| Compound | Space group | System | Method | Result |
|---|---|---|---|---|
| Cd$_4$SeTe$_3$ | Pc, No. 7 | sulfur dopant on a tellurium site (site 2 of 3), sublattice concentration 1/12 | PET-OMat-S (machine-learned potential) | substitutional energy -0.26 eV |
| CdHgZn$_6$Se$_8$ | P-42m, No. 111 | neutral selenium vacancy (next to 1 Cd and 3 Zn), 32-atom host supercell, chemical potentials taken from the elemental phases | DFT-r2SCAN | defect formation energy 3.30 eV |
| MgAu$_8$Ga$_2$ | P-1, No. 2 | neutral gallium interstitial, supercell size: 33 atoms | MS1 | density of states within about 0.4 eV of the Fermi energy 0.274 states/eV per atom |
| HfFeGe | I4/mmm | (100) surface, 3.7 Å film | mBEEF | magnetic moment per atom 0.51 μB per atom |
| GaAlAsSb(100) slab | Pmm2, No. 25 | 10.5 Å thick layer | MACE-MPA-0 (machine-learned potential) | surface energy 0.52 J/m² |
| CaH$_2$PbO$_2$Br$_2$ | Cm, No. 8 | - | MACE-MPA-0 (machine-learned potential) | Hill-averaged shear modulus G$_H$ 7.74 GPa; E$_{VRH}$ 21.13 GPa; Voigt-Reuss-Hill Poisson ratio ν$_{VRH}$ 0.365; polycrystalline longitudinal sound velocity 2.761 km s⁻¹; polycrystalline shear wave velocity 1.273 km s⁻¹; θ$_D$ from the mean sound velocity 159.6 K |
| YScRhPt(110) slab | P4mm, No. 99 | 11.7 Å thick layer | r²SCAN+SOC | workfunction 3.62 eV |
| Co$_2$AgS$_4$ | I4$_1$/amd, No. 141 | - | DFT-PBEsol | a 6.784 Å; c lattice constant 9.590 Å |